DFT results

crystal  space group  case  functional  result
zinc-blende AlP  F-43m  -4.5% uniaxial strain along [110], other dimensions held  PET-OMat-S (machine-learned potential)  total energy per atom referenced to zero strain 21.63 meV/atom; uniaxial normal stress (compression negative) -7.536 GPa
GeSi5  I-4m2  -1.5% biaxial strain in the (001) plane  SevenNet-0 (machine-learned potential)  total energy per atom referenced to zero strain 4.263 meV/atom; average of the two in-plane principal stresses (tension taken as positive) -2.210 GPa
Mo2CoNiP2  P-62m  +3% shear strain between [0001] and [1-100]  PBE  total energy per atom referenced to zero strain 4.268 meV/atom; shearing stress 3.686 GPa
rock-salt PbSe  Fm-3m  -2% biaxial strain in the (111) plane  PBEsol  total energy per atom referenced to zero strain 5.263 meV/atom; average of the two in-plane principal stresses (tension taken as positive) -1.457 GPa